## BF₃/monoclinic HfO₂(001) adsorption system, bare surface, coverage 0.95 per nm², intact
HSE06-D3//r2SCAN+rVV10 results
remark: not checked against measurements; partly dissociated, with a bond stretched by over 18%; the surface is metastable, as it has a lower form; at best metastable, as a reacted form is lower in r2SCAN+rVV10; a bond of the surface opens
adsorption energy, defined as E(adsorbate/surface) − E(surface) − E(free adsorbate): -3.01 eV

## 4H-SiC in P63mc, Si on C's site next to interstitial F, on the hexagonal site of C, net spin 1 μB at charge 0 and 0 μB at charge -1
HISS results
remark: one charge is never the lowest (negative U); from an extrapolated curve; such barriers missed their lab check, and real ones can be far lower
ΔEb for hole capture, q = -1 (classical, from potential energy curves along the configuration coordinate): 0.34 eV